DFT results

DFT (r2SCAN) run on TaNbW2C2N2 (space group Pmm2), +3% biaxial strain in the (001) plane (remark: doubtful) finished: energy relative to the unstrained cell = 47.53 meV/atom
LAK run on WTiO4 (space group Cmmm), +3% uniaxial strain along [001] finished: density of states within about 0.2 eV of the Fermi level = 0.649 states/eV per atom